Computed values

Task: estimate the rev-vdW-DF2 result for BHF2/Ru(0001).
Answer: nearest surface Ru distance from adsorbate B 2.15 Å, nearest surface Ru distance from adsorbate H 1.69 Å, longest F-B bond length in the adsorbate 1.38 Å and B-H bond length of the adsorbed species 1.50 Å